Calculated properties

Formula & Space group & Case & Theory & Remark & Result \\
\hline
initially unpassivated ruthenium (10-10) surface with oxygen adsorbed to an areal density of 2.2 atoms/nm² & - & A = 0.92 nm² per surface cell & r2SCAN+rVV10 & r2SCAN+rVV10's magnetism here may be an artefact & mean net atomic charge (Bader) before modification, surface Ru that gains 1 added O neighbors -0.04 e; average Bader charge on surface Ru atoms with 1 added O, after surface modification 0.25 e; mean Ru–Ru back-bond length before modification, for back bonds that stay intact, surface Ru bonded to 1 of the added O 2.633 Å; mean bond distance from surface Ru carrying 1 added O to its back-bonded Ru neighbours, intact bonds, after modification 2.653 Å \\
reaction Co(EtCp)2(g) + AlH3(N(CH3)3)(g) → CoAl(s) + 3/4 CH2CHCCH(g) + 13/2 C2H4(g) + HCN(g) & - & - & RPBE//rev-vdW-DF2 & this method missed its lab check, putting depositions too far uphill & ΔE_elec of reaction 3.26 eV; ΔG at 200 °C with each gas at 1 bar -2.05 eV; ΔG at 300 °C with each gas at 1 bar -3.08 eV; ΔG at 400 °C with each gas at 1 bar -4.10 eV \\
4H-SiC & - & Fe in an interstitial position (Fe_i), polytype 4H, charge state 0, unpaired electrons: 2, defect conc. 1E20/cm³ & PBEsol (partly with r2SCAN force constants) + T-matrix and Boltzmann transport & the same calculation in r2SCAN missed its lab check; leaves out scattering by the defect's spin or reorientation; from a small supercell, whose images affect the defect strongly; rough, as its distortion may be an artifact of one k-point & mode-averaged phonon-defect scattering rate at 2 THz with only the interatomic force constants (IFCs) perturbed 0.34 ns⁻¹; mode-averaged phonon-defect scattering rate at 3 THz with only the interatomic force constants (IFCs) perturbed 2.8 ns⁻¹; mode-averaged phonon-defect scattering rate at 4 THz with only the interatomic force constants (IFCs) perturbed 27 ns⁻¹; mode-averaged phonon-defect scattering rate at 6 THz with only the interatomic force constants (IFCs) perturbed 69 ns⁻¹; mode-averaged phonon-defect scattering rate at 8 THz with only the interatomic force constants (IFCs) perturbed 100 ns⁻¹; mode-averaged phonon-defect scattering rate at 12 THz with only the interatomic force constants (IFCs) perturbed 130 ns⁻¹ \\
Sn_In-H complex near the a-HfO2/a-In3GaZn2O8 interface & - & 1.5 Å from interface 1 on the amorphous In3GaZn2O8 side & HISS & one site in one model; one charge is only metastable; the same calculation in HSE06 missed its lab check & (+2/+1) charge transition level above the VBM of amorphous In3GaZn2O8 3.25 eV \\
[Ti(PO4)(OH)3(H2O)]²⁻(aq) & - & octahedral, singlet, ligand bound by 2 phosphoryl O; ligand, in any protonation state: phosphate & B3LYP-D4/C-PCM with 12 explicit outer waters & - & mean titanium–phosphoryl oxygen bond length 2.067 Å; mean Ti–OH bond distance 1.848 Å; Ti–water bond distance (avg.) 2.460 Å; number of solute–H···OH₂ hydrogen bonds to the outer waters 4; count of accepted hydrogen bonds from outer-sphere water 9 \\
Si(100)-(2×1) with H-Si-Si-H surface dimers (one H per dimer atom) & - & Si2H6 adsorbed, cell footprint 1.18 nm², gas pressure set to 10 Pa & transition-state theory on r2SCAN+rVV10 & not checked against measurements & log10 of the equilibrium fractional coverage by the intact molecule at 250 °C, ignoring reactions -8.9 \\
reaction AlCl2* + CuCl* → AlCl3* + Cu* on the Al-terminated θ-CuAl2(001) surface & - & - & harmonic transition-state theory on RPBE//rev-vdW-DF2 & - & log10 of the site-normalized forward rate constant in s⁻¹ at unit coverages, 200 °C 7.8; log10 of the site-normalized forward rate constant in s⁻¹ at unit coverages, 300 °C 8.7; log10 of the site-normalized forward rate constant in s⁻¹ at unit coverages, 400 °C 9.3 \\
ScF3(100) at its fivefold site & - & reaction Sc* + 3 F* + 2 Ga(NMe2)3(g) → Sc vacancy + ScF(NMe2)2(g) + 2 GaF(NMe2)2(g) at a top Sc atom (originally bonded to 5 F), 1.62 nm² cell & RPBE//r2SCAN+rVV10 & r2SCAN+rVV10 missed its lab check on which materials etch; the vacancy's form may be peculiar to r2SCAN+rVV10 & ΔE_rxn per atom removed (overall reaction) 5.47 eV \\
Os & P63/mmc & free-standing 1.9 nm thick (10-10) film, 16 atomic layers, both faces Os-terminated and cut 0.79 Å above the next layer, 300 K, current along [0001] & RPBE on rescaled r2SCAN geometries & not checked against measurements; functionals differ widely on its moments & ballistic conductance per width G/W at -0.2 eV relative to the Fermi level 25.7 G₀/nm; ballistic conductance per width G/W at -0.1 eV relative to the Fermi level 24.5 G₀/nm; ballistic conductance per width G/W at +0.1 eV relative to the Fermi level 23.7 G₀/nm; ballistic conductance per width G/W at +0.2 eV relative to the Fermi level 25.0 G₀/nm \\
wurtzite GaN co-doped with Ca (16.7% of cation sites) and Ta (8.33% of cation sites) & - & σ = 0, Ga36Ca8Ta4N48 SQS (one configuration), lowest path found for P reversal of 48 f.u., no constraint on the path & r2SCAN & not checked against measurements & polarization switching barrier 79.3 meV per formula unit \\
TiNi2Cu & Pmmn & with lattice parameters ordered a < b & LAK & not checked against measurements & AFS (sum of spin-up and spin-down) 25.7 Å⁻²; average Fermi velocity 4.23 ×10⁵ m/s; electronic density of states at the Fermi energy, N(EF) 0.505 states/(eV atom) \\
gaseous GeCl4 & - & - & PBE0-D3(BJ) & - & Ge-Cl internuclear separation (center-ligand) 2.113 Å; intrinsic atomic orbital charge on the central Ge 1.03 e; net Bader charge on the Ge center 1.99 e \\
amorphous ternary oxide containing indium and zinc in a mole ratio of 1 to 5 & - & O atom (neighbours Zn at 1.93 Å (which has 4 O), Zn at 2.00 Å (4 O), In at 2.10 Å (5 O), Zn at 2.16 Å (5 O); 2.53 Å from the defect) at an O vacancy (charge +2; the missing O was bonded to 3 In and 2 Zn; nearest metals In at 2.5 Å, In at 2.5 Å, Zn at 2.5 Å, In at 2.6 Å and Zn at 2.7 Å) & r2SCAN ΔSCF & not checked against measurements; a learned potential made the glass; without the cell's charged background, about 0.2 eV higher per unit of positive charge & O 1s core-level binding energy shift relative to the O average in the defect-free film 0.25 eV \\
H/GaN(0001) & - & reaction NH2(g) + H* → NH3(g) (abstraction by a radical) at a surface Ga atom, 3/4 ML H, 1.05 nm² supercell & r2SCAN+rVV10 & - & d(N–H) at the TS (bond formed) 2.17 Å; transition-state interatomic distance of the Ga–H bond broken in the reaction 1.63 Å; minimum possible magnitude of the imaginary frequency at the saddle point 170 cm⁻¹ \\
first transition state in the aqueous cleavage of the Zn-O bond of Zn(OH)(H2O)2-OSn(OH)3 (a cluster model of an oxide of In, Ga, Zn or Sn, such as IGZO or ITO) by HF with H3O⁺ & - & 3 further explicit waters, etchant at 1 mol/L, its parts already together, a path on which the metal first binds the new group; at this point: Zn-F forms & ωB97M-V/SMD//B3LYP-D4 & - & Wiberg bond index (WBI) for the Zn-O bond to the departing group 0.17; IAO charge on the central Zn atom 1.58 e; IAO charge on the leaving O -0.97 e \\
clean (111) surface of Rh & - & reaction H2O → OH* + H* (dissociative adsorption), lateral cell area of 0.99 nm² & transition-state theory on RPBE//r2SCAN+rVV10 & r2SCAN+rVV10 missed its lab check on barriers; its electronic state is in doubt; r2SCAN+rVV10's magnetism here may be an artefact & lg(r/s⁻¹) per free surface site, gas → TS, 1 Torr, 100 °C -8.2; lg(r/s⁻¹) per free surface site, gas → TS, 1 Torr, 200 °C -5.9; lg(r/s⁻¹) per free surface site, gas → TS, 1 Torr, 300 °C -4.4; lg(r/s⁻¹) per free surface site, gas → TS, 1 Torr, 400 °C -3.2 \\
CoSi2(111) without adsorbates, its outer trilayer consisting of one Co plane between two Si planes & - & F atom (bonded to Si of the surface; one of 3 alike) of reacted SF6 (split into F3S (on Co) and 3 × F (on Si)), adsorption density 0.91 nm⁻² & r2SCAN+rVV10 & other products may be lower & adsorbate–substrate bond distance d(F–Si) 1.62 Å; perpendicular height above the outermost heavy atom of the adsorbate-free substrate 1.7 Å \\
low quartz (SiO2) & - & complex formed by N incorporated on the O sublattice and Ga incorporated on the Si sublattice (N_O–Ga_Si), charge -1, spin 1/2, about C1 symmetry, nucleus: O with 1 Si at 1.57 Å and 1 Ga at 1.81 Å, 2.96 Å from the atom with the most spin & HSE06 & - & p-orbital spin population in the atom's PAW sphere 0.010 electrons \\
β-Si3N4 & P63/m & P on Si's site next to interstitial H, charge -1, spin 1/2, about C1 symmetry, nucleus: P with 2 N at 1.74 to 1.76 Å, part of the defect and with the most spin & r2SCAN on HSE06 geometries & this charge is never the stable one & integrated spin magnetization in the atom's Voronoi volume 0.586 electrons \\
transition state of the gas-phase ligand exchange WF6 + Al(N(CH3)2)3 → W(N(CH3)2)F5 + Al(N(CH3)2)2F & - & step 2 of the 2-step path with 2S+1 = 1 & ωB97X-D3(BJ) & - & Al–F distance (bond formed in the reaction) 1.78 Å; Mayer bond order of the new Al–F bond made by the reaction 0.66 \\
bare copper(111) & - & trimethylaluminium adsorbed, slab cell with a surface area of 0.88 nm² & transition-state theory on optB88-vdW//r2SCAN+rVV10 & not checked against measurements & molecular desorption activation energy from the local Arrhenius slope at 250 °C 0.69 eV; log10(k_des/s⁻¹) for molecular desorption at 150 °C 8.8; log10(k_des/s⁻¹) for molecular desorption at 250 °C 10.4; log10(k_des/s⁻¹) for molecular desorption at 350 °C 11.5; log10(k_des/s⁻¹) for molecular desorption at 450 °C 12.2 \\
Σ25 (430)[001] symmetric tilt grain boundary in fluorite NiSi2 & - & - & PBEsol & not checked against measurements; the work of separation may be too high; may not be converged; the cut leaves faces that lie above the crystal's plain ones; may depend on the cell's size & ideal work of separation 2.09 J m-2 \\
Ge-doped polar orthorhombic ZrO2 (Pca2₁) with Ge on 6.25% of cation sites & - & (001) epitaxial film, -3% biaxial strain, alloy modeled by one Zr30Ge2O64 SQS, polarization reversal of 32 formula units along the lowest path found without constraints & HSE06 on r2SCAN+rVV10 geometries & not checked against measurements; the path passes a structure below both polar states & polarization switching barrier 5.0 meV per formula unit \\
CHF3 adsorbate on the (010) face of fluorinated β-Ga2O3, 2.9 terminal F/nm² and 8.7 bridging F/nm² & - & intact molecule, surface coverage 0.73 nm^-2 & r2SCAN+rVV10 & not checked against measurements; the surface is metastable, as it has a lower form & adsorption energy E_ads (negative = exothermic) -0.66 eV \\